Simulation summary

Zn2Cd3HgS4Se2 (P1) by sX-LDA (remark: doubtful: it includes the strain energy of another functional's geometry) => mixing energy relative to Cd3Hg3S4Se2 and Zn3Cd3S4Se2 in the P1 structure -3.683 meV/atom